DFT results

[TASK on r2SCAN+rVV10 geometries] Sn-doped γ-InSe (space group R3m), 2% Sn on the In sublattice, 3.4×10²⁰ cm⁻³, bulk layered crystal, periodic array of neutral dopants, site beside 3 Se and 1 In (in its layer's upper half, along z), at the undoped r2SCAN+rVV10 lattice, site symmetry m, no spin-orbit coupling (remark: not checked against measurements; another form is close in energy, and other methods may prefer it; other states lie between the host-like edges): calculated eigenvalue gap between occupied and empty bands of the doped system on the k-mesh used = 0.412 eV